Simulation summary

Within HSE06 + Boltzmann transport with a constant relaxation time, Zr3O in P6_322 (relaxed using the r2SCAN functional) (remark: the same calculation in r2SCAN missed its lab check on Hall coefficients for a constant mean free path; a component's sign depends on the scattering that is assumed; so anisotropic that a polycrystal's value can lie far from the mean) is found to have an ordinary RH (B ∥ a, B → 0, 295 K) of -1.07 ×10⁻¹⁰ m³/C, an ordinary weak-field Hall coefficient at 295 K with the field along the c axis (negative for electron-like carriers) of 9.82 ×10⁻¹⁰ m³/C and a low-field ordinary Hall constant at 295 K, averaged over field directions (positive if hole-like) of 2.56 ×10⁻¹⁰ m³/C.
Within r²SCAN-D4//PBE0-D3(BJ), the gas-phase reaction SiCl2(NCMe) → SiCl2 + MeCN (NCMe: acetonitrile) (remark: not checked against measurements) is found to have a DH_298 (bond dissociation enthalpy) of 50.5 kJ/mol.
the aqueous cleavage of the B-N bond of B(OH)2-NHSiH3 (a cluster model of SiBN) by water (helped by H3PO4) (3 further explicit waters, etchant at 1 mol/L, associative path) was studied in r²SCAN-D4/SMD//B3LYP-D4 (remark: this method missed its lab check), where its Gibbs free energy of the reactant complex relative to the separated reactants at 25 °C equals 16.0 kJ/mol, its G_rel of the 1st TS (forming B–O bond, 25 °C, zero at separated reactants) equals 58.4 kJ/mol, its ΔG(INT1, adduct) at 25 °C relative to separated reactants equals 23.0 kJ/mol, its Gibbs free energy of the second intermediate (adduct) relative to the separated reactants at 25 °C equals 12.8 kJ/mol, its free energy at 25 °C of the third activated complex (cleavage of the B-N bond) with the separated reactants taken as zero equals 23.3 kJ/mol and its G_rel of the product complex (25 °C, reference: infinitely separated reactants) equals -25.3 kJ/mol.
A Cl atom (bonded to 3 Cu of the surface) of reacted Al2Cl6 (split into Al2Cl5 (on Cu) and Cl (on Cu)) on bare (111)-oriented copper surface (adsorbate coverage of 1.14 per nm²) was studied in PBEsol ΔSCF on r²SCAN+rVV10 geometries (remark: not checked against measurements; other products may be lower), where its XPS chemical shift of Cl 2p3/2 vs. Cl bonded to 2 Al in Al2Cl6(g) (adsorbate-free surface work function added) equals -4.21 eV.
beryllium- and germanium-codoped wurtzite GaN, with 8.33% and 8.33% of cation sites occupied, respectively (unstressed, disorder represented by a single Ga40Be4Ge4N48 quasirandom cell) was studied in GGA-PBEsol (remark: not checked against measurements), where its kt² equals 1.1 %.
Within PBEsol on r²SCAN geometries, the recoil ejection of Cl from the surface of Cl/Ru(0001) at a coverage of 5.3 atoms/nm² (0.76 nm² slab at 0 K, outermost Cl launched along the outward normal, 3 bonds to substrate Ru) (remark: the same calculation in r2SCAN missed its lab check on differences between elements' cohesive energies) is found to have a rigid dissociation energy for loss of neutral Cl (no atoms relaxed) of 4.27 eV.
The reaction butanal → C4H7O* + H* (by C-H scission) on amorphous WO3 with 4.1 OH per nm² (a model of tungsten's native oxide) (1.46 nm² cell, gas at 10 Pa) was studied in transition-state theory on r²SCAN+rVV10 (remark: this method missed its lab check on sticking probabilities; a higher saddle may lie on the way; an unconfirmed saddle; its electronic state is in doubt; one patch of a glass that a learned potential made; the product can fall back, so it assumes a further step that takes 1 s; with estimated vibrations), where its log₁₀ of the net reaction rate per surface site (s⁻¹) at 150 °C, side reactions ignored equals -17.7, its log₁₀ of the net reaction rate per surface site (s⁻¹) at 250 °C, side reactions ignored equals -14.6, its log₁₀ of the net reaction rate per surface site (s⁻¹) at 350 °C, side reactions ignored equals -12.7 and its log₁₀ of the net reaction rate per surface site (s⁻¹) at 450 °C, side reactions ignored equals -12.6.
Within r²SCAN+rVV10//rev-vdW-DF2, the reaction IrHF5* → IrF5* + H* on Al/Ir-terminated IrAl(110) (remark: the same calculation in rev-vdW-DF2 missed its lab check) is found to have an activation energy from the adsorbed reactant of 0.03 eV.
Within LC-ωPBE-D3(BJ)/SMD//B3LYP-D4, the aqueous cleavage of the Ti-O bond of Ti(OH)3-OSi(OH)3 (a cluster model of a silicate of Ti) by F⁻ (3 further explicit waters, etchant at 1 mol/L, a path on which the metal first binds the new group) (remark: this method missed its lab check; the change with temperature is unreliable; the metal has fewer neighbors than in many solids, so may react far more easily than its film; the metal may hold too few waters; ωB97M-V's barriers on metals are below measured ones; forms with a further bridge, which can be much lower, were left out) is found to have a log10 k (Eyring, per bond, k in s⁻¹, 80 °C, 1 M etchant) of 6.0.
The reaction MoOF4 → MoOF4* (between the inhibitors) at a full inhibitor layer of butanethiol (bound by BuSH → C4H9S* + ½ H2; 5.6 per nm²), less one molecule per cell, on clean TiN(100) surface (1.78 nm² surface unit cell, gas-phase pressure of 10 Pa) was studied in transition-state theory on optB88-vdW//r²SCAN+rVV10 (remark: not checked against measurements; from a constrained structure, not a true saddle; other bonds change too; the adsorbed precursor is ionized, so this holds only at about one per cell; the product can fall back, so it assumes a further step that takes 1 s; the reference layer relaxed to a lower form; the top may be a constrained point on the way into the layer; with estimated vibrations), where its log₁₀ of the net reaction rate per surface site (s⁻¹) at 250 °C, side reactions ignored equals 1.3, its log₁₀ of the net reaction rate per surface site (s⁻¹) at 400 °C, side reactions ignored equals -2.2 and its log₁₀ of the net reaction rate per surface site (s⁻¹) at 550 °C, side reactions ignored equals -4.3.
A Re_Si center in alpha-quartz SiO2 (μ_tot(q = -1) = 4 μB, μ_tot(q = -2) = 3 μB, q = -2 in a metastable atomic configuration) was studied in DD-r²SCAN (remark: the spin is unsure), where its ΔQ in the one-dimensional configuration coordinate diagram (-1/-2) equals 10.12 amu^½ Å and its maximum ionic displacement between the -1 and -2 charge states equals 0.85 angstrom.
dissociative electron capture by gaseous MoBr4 to give MoBr3⁻ and atomic bromine was studied in ωB97M-V//ωB97X-D3(BJ) (remark: not checked against measurements), where its thermochemical threshold at 0 K equals -0.14 eV.